ZnB4Ge in No. 47, at 6 GPa | PBEsol | V/N: 9.1 Å^3/atom
Ge3Si in No. 10 | GFN1-xTB (tight binding) | V/N: 23.7 Å^3/atom
CuPdLa2Sb4 in No. 115 | PBEsol | V/N: 24.4 Å^3/atom
Ti11MgSi8 in No. 83, -1.6% biaxial strain in the (001) plane | PBE | V/N: 15.2 Å^3/atom